DFT results

Formula & Symmetry & Case & Method & Density of states within about 0.4 eV of the Fermi level [states/eV per atom] \\
\hline
C15 ZrCo2 & Fd-3m & W substituting for Zr, 1 in 8 & optB88-vdW & 1.331 \\